Calculated properties

Sc-Ga compound ScGa2 (Cmcm, no. 63) | r2SCAN+D3(BJ) | formation energy: -0.5 eV per atom